Simulation summary

r2SCAN ΔSCF on r2SCAN+rVV10 geometries run on bare Ag(111), surface Ag atom (bonded to 2 H and 9 Ag; 0.1 Å above the adsorbate-free surface's top heavy atom) beside the adsorbed product of the step H2 → H* + H* (H2 dissociates at a bond to H), coverage 0.87 per nm² (remark: the product may have lower forms) finished: Ag 3d5/2 binding energy (referenced to the Fermi level, calibrated to one measured line) = 368.37 eV, EB(Ag 3d5/2) − EB(substrate Ag 3d5/2) = 0.05 eV, Ag 3d5/2 initial-state shift vs. the substrate line = 0.04 eV, Ag 3d5/2 XPS shift due to final-state effects, measured from the substrate's own peak = 0.01 eV